r²SCAN+rVV10//rev-vdW-DF2 gives the reaction Rh(acac)(cod)* → Rh(acac)* + cod* on Rh(111) precovered with 10.2 H per nm² (1.57 nm² cell, acac: acetylacetonate, cod: 1,5-cyclooctadiene) (remark: the same calculation in rev-vdW-DF2 missed its lab check on clean surfaces' barriers; the clean surface's value is doubtful; only an estimate, as no saddle converged; the slab's lower magnetic state isn't used) a TS energy shift, covered minus clean surface, gas-referenced of 0.96 eV.
PBEsol predicts that the band of the twist of NH2 bonded to Hf and Si (the lower in wavenumber of 2 such; one mode per cell) at the reacting site after the step N-HfCl(NH2)2* + NH3 → N-Hf(NH2)3* + HCl (earlier: HfCl4 binds at N-H and loses Cl as HCl, then NH3 replaces the grafted group's Cl with NH2, releasing HCl (twice)) on β-Si$_{3}$N$_{4}$(0001) with NH$_{2}$ and NH coverages of 6.0 and 6.0 nm⁻² (cell area 1.5 nm²) (remark: not checked against measurements; the product may have lower forms) has an IR intensity per cell with the field normal to the surface of 11 km/mol.
r²SCAN+rVV10 gives a substrate-free HfO$_{2}$ film 6 cation layers thick, cut parallel to the (001) plane of the monoclinic P21/c crystal (p(2×1), clean surfaces, 2 substitutional Sm at Hf sites with 1 O vacancy per 53 Å² cell, dopants in the middle of the film) (remark: not checked against measurements; the doped film is only metastable) an average ECN of Sm of 6.4, a mean samarium bond length ⟨d⟩ of 2.327 Å, a mean Bader charge q$_{B}$ of samarium of 2.15 e, a d$_{min}$(Sm–Sm) of 6.00 Å, a shortest Sm–vacancy distance d(Sm–V_O) of 1.95 Å and a mean change of the bond vectors well away from the dopants of 0.10 Å.
r²SCAN gives an unsupported (100) film with a thickness of 1.24 nm, made of triniobium aluminide (Nb$_{3}$Al) (Pm$\bar{3}$n) (9 atomic planes, Al/Nb termination top and bottom, 300 K, I ∥ less conductive in-plane <100> axis, site-projected within atomic spheres) (remark: magnetic here, unlike the bulk, perhaps spuriously; functionals differ widely on its moments) a G$_{layer}$/G$_{total}$ (ballistic, layer 1 from the top, Al/Nb) of 12.5 %, a G$_{layer}$/G$_{total}$ (ballistic, layer 2 from the top, Nb) of 6.8 %, a G$_{layer}$/G$_{total}$ (ballistic, layer 3 from the top, Al/Nb) of 14.6 %, a G$_{layer}$/G$_{total}$ (ballistic, layer 4 from the top, Nb) of 8.0 % and a G$_{layer}$/G$_{total}$ (ballistic, layer 5 from the top, Al/Nb) of 16.3 %.
PBEsol + defect scattering theory predicts that the N-vacancy pair (N$_{i}$–V$_{Al}$) in titanium trialuminide (Al$_{3}$Ti) (I4/mmm) (D0_22 phase, vacant Al 4d site) (remark: not checked against measurements) has an average residual resistivity per at.% over crystal directions, dilute limit of 24.5 μΩ cm per at.%.
r²SCAN+rVV10 gives Fe_B defect in a freestanding h-BN monolayer a favoured charge state q for E$_{F}$ in the middle of the gap of 0.00 e.
DD-PBE0 on HSE06 geometries predicts that the Sc-F pair (Sc$_{Ga}$–F$_{i}$) in wurtzite gallium(III) nitride (P6$_{3}$mc) (charge 0, spin 1/2, about Cs symmetry, nucleus: Ga with 4 N at 1.94 to 1.95 Å, 4.15 Å from the atom with the most spin, mean of 2 alike) (remark: this charge is never the stable one) has a C$_{Q}$(⁶⁹Ga) of -1.17 MHz and a N↑ − N↓ in the atom's Voronoi cell of 0.003 electrons.
r²SCAN on HSE06 geometries predicts that Os substituting for Al in w-aluminum nitride (charge +3, spin 1, about C3v symmetry, nucleus: Al with 4 N at 1.84 to 2.03 Å, 3.1 Å from the atom with the most spin, mean of 3 alike) (remark: the isotropic part lacks core polarization) has an isotropic ²⁷Al HFCC of 10.1 MHz and a ²⁷Al anisotropic hyperfine constant b (A∥ = a + 2b) of 1.74 MHz.
HSE06-D3(BJ)//r²SCAN+rVV10 with a CCSD(T) cluster correction gives the reaction O-Ge(OEt)3* + H2O → O-Ge(OH)(OEt)2* + EtOH (co-reactant's ligand exchange; following O-H* + Ge(OEt)4 → O-Ge(OEt)3* + EtOH; the grafted Ge is bonded to one O of the surface) on hydroxylated α-cristobalite SiO$_{2}$(101) (single silanols, 4.9 OH/nm²) (1.63 nm² supercell) (remark: r2SCAN+rVV10 missed its lab check on barriers; a higher saddle may lie on the way) an activation energy from the adsorbed state of 1.19 eV, a saddle-point energy relative to the reactant asymptote of 0.45 eV, an E$_{a}$,rev (from adsorbed products) of 0.90 eV and an overall energy barrier including desorption (largest rise from any state to a subsequent one) of 1.19 eV.
r²SCAN gives an O atom (bonded to 2 Ga and 1 Zn; 3.45 Å from the defect) at interstitial H (charge -1; as a hydroxyl; nearest metals Ga at 2.5 Å, Zn at 2.5 Å, Zn at 2.5 Å, Zn at 2.6 Å and Ga at 2.7 Å) in amorphous ternary oxide containing gallium and zinc in a mole ratio of 2 to 1 (remark: not checked against measurements; a learned potential made the glass; metals trap two of the electrons; includes a lasting rearrangement of the glass; without the cell's charged background, about 0.2 eV higher per unit of positive charge; with the core hole its sign may differ) an O 1s BE shift (initial state only) vs. mean O BE of the defect-free film of -0.03 eV and a defect-induced initial-state shift in the O 1s binding energy of the same atom of 0.18 eV.
optB88-vdW//rev-vdW-DF2 gives CH2CCH2 adsorbed on Si-terminated IrSi(011) (axes b < a < c) precovered with 16.5 Si per nm² (1.57 nm² cell) (remark: the same calculation in rev-vdW-DF2 missed its lab check on clean surfaces; the surface itself rearranges) an adsorption energy E$_{ads}$ (negative = bound) of -2.64 eV and an E$_{ads}$ − E$_{ads}$(clean surface), positive if weaker of -0.95 eV.
ωB97X-D3(BJ) predicts that the transition state of the gas-phase ligand exchange Co(acac)2 + SiH(CH3)3 → CoH(acac) + Si(CH3)3(OC(CH3)(CHC(CH3)(O))) (quartet path; acac: acetylacetonate) has a forming Si–O bond length of 1.96 Å and a Mayer's bond order for the nascent silicon-oxygen bond of 0.48.
ωB97M(2) with measured sublimation enthalpies gives the reaction Ir(hfac)(CO)2(g) + (CH3)2NNH2(g) → Ir(s) + 2 CF3CHO(g) + CH3NCH2(g) + HCN(g) + 2 CO(g) + 1/2 H2(g) (hfac: hexafluoroacetylacetonate) (remark: the same calculation in ωB97M-V missed its lab check) a heat of reaction at 298 K (ΔH) of 3.22 eV.
BEEF-vdW on rev-vdW-DF2 geometries gives an ordered monolayer of the alcohol C4H10O (R-OH → RO* + H*, R = butyl, H* on a surface anion) on bare monoclinic ZrO2(-111) (remark: not checked against measurements; a small difference, which magnifies errors; at one density or more, protons moved, so the layer isn't quite the equation's product) an energy change per molecule added on taking the packing density from 2.25 to 4.51 per nm² (negative if energy is released) of -1.0 eV.
RPBE//r²SCAN+rVV10 gives the reaction HF(g) → F(surface) + 1/2 H2(g) on F-adsorbed Ag(111) (θ = 4.6 F/nm², initially adsorbate-free surface) (0.86 nm² surface cell) (remark: r2SCAN+rVV10 missed its lab check) an average ΔE of reaction over the coverage range from zero to the present coverage of 0.49 eV.
r²SCAN predicts that an H atom (of a hydroxyl; nearest O at 0.984 and 1.80 Å; its O has Ga at 1.99 Å (which has 5 O), Ga at 2.04 Å (6 O)) at interstitial H (charge -1; as a hydroxyl; nearest metals Zn at 2.4 Å, Ga at 2.4 Å, Ga at 2.5 Å, Ga at 2.7 Å and In at 2.9 Å) in amorphous mixed oxide of indium, gallium and zinc in the atomic proportions 3:2:1 (remark: such values missed their lab check, which had only other elements; a learned potential made the glass; metals trap two of the electrons, and in HSE06 such forms are almost never as stable as charge +1; includes a lasting rearrangement of the glass) has a NQCC C_Q for ²H of 0.228 MHz and an electric field gradient asymmetry parameter of 0.01.
HSE06 on r²SCAN geometries gives a Zn atom (with a share of the trapped electrons; neighbours O at 1.94, 2.02 and 2.20 Å; nearest metal Ga at 2.60 Å; 1.49 Å from the defect) at an O vacancy (charge 0; the missing O was bonded to 1 Ga and 3 Zn; nearest metals Zn at 1.5 Å, Ga at 1.7 Å, Zn at 2.2 Å, Zn at 2.2 Å and Zn at 3.3 Å) in amorphous ternary oxide containing gallium and zinc in a mole ratio of 1 to 2 (remark: such values missed their lab check; a learned potential made the glass) a QCC C_Q for Zn-67 of 23.0 MHz and an electric field gradient asymmetry parameter of 0.62.
PBEsol ΔSCF on r²SCAN geometries gives the F-Sr pair (F$_{O}$–Sr$_{Hf}$) in monoclinic hafnium dioxide (charge -1, on the O site with 3 Hf at 2.04 to 2.14 Å, atom: Sr with 6 O at 2.27 to 2.44 Å and 1 F at 2.30 Å, part of the defect) (remark: such values missed their lab check, which had only other elements) a Sr 3d XPS chemical shift vs. Sr on the Hf site (q = -2) of 0.51 eV.
r²SCAN on HSE06 geometries gives interstitial Ru in α-Al2O3 (R-3c) (charge +3, spin 1/2, about C1 symmetry, nucleus: Al with 6 O at 1.80 to 2.12 Å, 3.49 Å from the atom with the most spin) (remark: the isotropic part lacks core polarization) an isotropic ²⁷Al HFCC of 7.62 MHz and a ²⁷Al anisotropic hyperfine constant b (A∥ = a + 2b) of 1.03 MHz.
r²SCAN with a full core hole predicts that an O atom (neighbours Zn at 1.84 Å (which has 3 O), Zn at 1.96 Å (4 O), Zn at 1.99 Å (3 O), Zn at 2.03 Å (4 O); 1.88 Å from the defect) at an O vacancy (charge 0; the missing O was bonded to 1 In and 4 Zn; nearest metals Zn at 1.7 Å, Zn at 1.7 Å, In at 2.3 Å, Zn at 2.3 Å and Zn at 2.4 Å) in amorphous ternary oxide containing indium and zinc in a mole ratio of 1 to 5 (spectrum broadened by 1 eV, photon energies calibrated using the experimental ZnO peak) (remark: not checked against measurements; a learned potential made the glass; it may ionize in a larger cell) has a cross section at the 1st of 3 maxima in the O K-edge NEXAFS spectrum of 0.49 Mb, an O K-edge absorption cross section at the 2nd of 3 peaks of 0.98 Mb and a σ$_{peak}$ (O K-edge XAS, peak 3 of 3) of 0.49 Mb.
PBEsol on HSE06 geometries gives the B-vacancy pair (B$_{Si}$–V$_{Si}$) in β-silicon carbide (3C phase, -1 charge state, spin-1 state, near-Cs symmetry) (remark: the ground state is unsure; may be spin-contaminated) a combined contribution of all boron atoms to the net spin magnetisation of 0.00 electrons, a combined contribution of all carbon atoms to the net spin magnetisation of 1.86 electrons and a combined contribution of all silicon atoms to the net spin magnetisation of 0.14 electrons.
PBEsol predicts that the band of the bend of OH bonded to Si (mixed with the Si-O stretch of OH bonded to Si; one mode per cell) at the reacting site after the step H2O(g) → OH* + H* (at the two atoms of one dimer (bare Si and bare Si)) on clean (2 × 1) Si(001) surface (cell area 2.4 nm²) (remark: not checked against measurements; the product may have lower forms) has an IR intensity per cell with the field normal to the surface of 81 km/mol.
r²SCAN-D4/SMD//B3LYP-D4 predicts that the reaction Si(SiH$_{3}$)F$_{2}$-SiH$_{3}$ + HF$_{2}$⁻ (Si-Si cleavage, aqueous, Si cluster model) (etchant 1 mol dm⁻³, 1 additional explicit solvent water, associative mechanism) (remark: this method missed its lab check; in ωB97M-V/SMD it lies below a neighboring minimum, so is no barrier from that side; with so few waters the separated reactants lie too high, so the etchant seems too reactive) has a free-energy change from the separated reactants to the third transition state at 25 °C (formation of the Si-F bond and transfer of 2 H) of 39.0 kJ mol⁻¹.
r²SCAN gives an O atom (bonded to 1 Ga and 3 Zn; 3.46 Å from the defect) at an O vacancy with one H 2.2 Å away (charge -1; as H on metal; the missing O was bonded to 1 Ga and 3 Zn; the metals nearest to the vacant site are Ga at 1.5 Å, Zn at 1.7 Å, Zn at 1.8 Å, Zn at 2.0 Å and Ga at 3.3 Å) in amorphous ternary oxide containing gallium and zinc in a mole ratio of 1 to 1 (remark: not checked against measurements; a learned potential made the glass; metals trap two of the electrons; without the cell's charged background, about 0.2 eV higher per unit of positive charge; with the core hole its sign may differ) an O 1s BE shift (initial state only) vs. mean O BE of the defect-free film of 0.19 eV and a defect-induced initial-state shift in the O 1s binding energy of the same atom of 0.04 eV.